Simulation summary

alpha-alumina (#167), Pd dopant on an Al site / HSE06 hybrid DFT / most positive thermodynamically stable charge state 1 e / lowest stable charge state -3 e
2H-molybdenum disulfide, As interstitial defect / HSE06 hybrid DFT (remark: a lower state may be missing; a charge may not be stable; a further charge may be stable; this method missed its lab check) / most positive thermodynamically stable charge state 3 e
zinc orthostannate (#91), Cl interstitial defect / HSE06 hybrid DFT (remark: a lower state may be missing; a charge may not be stable; a further charge may be stable; this method missed its lab check) / most positive thermodynamically stable charge state 1 e
argutite (germanium dioxide), F dopant on an O site / HSE06 hybrid DFT (remark: a further charge may be stable; this method missed its lab check) / most positive thermodynamically stable charge state 1 e / lowest stable charge state 0.00 e
anatase (titanium dioxide), Ag interstitial defect / r2SCAN with HSE06 band edges (remark: a further charge may be stable; a lower state may be missing) / most positive thermodynamically stable charge state 3 e / lowest stable charge state 0.00 e
wurtzite indium nitride, C dopant on an In site / r2SCAN with HSE06 band edges (remark: a further charge may be stable; this method missed its lab check) / most positive thermodynamically stable charge state 1 e / lowest stable charge state 0.00 e
arsenic triselenide (#12), Na dopant on an As site, at the 4i position with 3 Se nearest neighbours at 2.47 Å on average / HSE06 hybrid DFT (remark: a further charge may be stable; this method missed its lab check) / most positive thermodynamically stable charge state 0.00 e / lowest stable charge state -2 e
cubic boron nitride, P interstitial defect / r2SCAN with HSE06 band edges (remark: a lower state may be missing; a further charge may be stable; the guest may have taken a host atom's site) / most positive thermodynamically stable charge state 3 e
cristobalite-like GeSe2 (I-42d), Ta on Ge's site / r2SCAN+rVV10 with HSE06 band edges (remark: this method missed its lab check) / most positive thermodynamically stable charge state 1 e / lowest stable charge state -2 e
cubic gallium antimonide, Fe dopant on a Ga site / DD-RSH-CAM (remark: this method missed its lab check) / most positive thermodynamically stable charge state 0.00 e / lowest stable charge state -1 e
beta-gallium oxide, F interstitial defect / DD-RSH-CAM (remark: a lower state may be missing; the guest may have taken a host atom's site; the carriers may be the host's own; a charge may not be stable; this method missed its lab check) / most positive thermodynamically stable charge state 3 e
wurtzite AlN (P63mc), interstitial Fe / DD-RSH-CAM (remark: a lower state may be missing; this method missed its lab check) / most positive thermodynamically stable charge state 3 e / lowest stable charge state 0.00 e